DFT results

PBE run on Sr2HfTiO6 in Amm2, under biaxial strain of -1% in the (001) plane finished: maximum first-shell bond length around hafnium = 2.072 angstrom, perpendicular strain ε⊥ along the (001) normal = 0.759 %
r²SCAN run on Hf3TiNb2N6 in C2/m, -1.5% uniaxial strain parallel to [001] finished: maximum first-shell bond length around hafnium = 2.229 angstrom, mean lateral strain ε_lat = 0.405 %
PBEsol run on ordered Hf0.5Zr0.5O2 in Pc, external pressure of 7.5 GPa (remark: doubtful) finished: maximum first-shell bond length around hafnium = 2.182 angstrom
PBE run on Hf3ZrTa2N6 in C2, +2.4% uniaxial strain along [001] finished: maximum first-shell bond length around hafnium = 2.321 angstrom, mean lateral strain ε_lat = -0.661 %